Compound	Space group	System	Theory	Remark	Result
AlGaMgO4	#160	-	PBEsol	-	direction-averaged hole mass m_h (harmonic mean) 1.042 m₀
lutetium tantalate	#115	-	revPBE	-	direction-averaged hole mass m_h (harmonic mean) 1.449 m₀
TiF2Cl2	#65	-	rev-vdW-DF2	doubtful	direction-averaged hole mass m_h (harmonic mean) 1.516 m₀
mercury thiogallate	#40	-	rSCAN	-	direction-averaged hole mass m_h (harmonic mean) 0.480 m₀
Cd4HgS5	#119	+4.5% shear, axes [100] and [001]	PBE	-	direction-averaged hole mass m_h (harmonic mean) 0.264 m₀; E_strain 4.212 meV atom⁻¹; tangential stress 1.147 GPa
Li2CdSnS4	Pmn21	-	LDA	-	direction-averaged hole mass m_h (harmonic mean) 0.714 m₀
Cd4SeTe3	#8	+2.4% biaxial strain in (100), no Poisson relaxation	mBJ	-	direction-averaged hole mass m_h (harmonic mean) 0.356 m₀
molybdenum disulfide	-	2D sheet, ε_biax = +2.4% in plane	BLYP	-	direction-averaged hole mass m_h (harmonic mean) 1.604 m₀; E_strain 14.18 meV atom⁻¹; mean in-plane 2D stress (positive = tensile) 3.248 N/m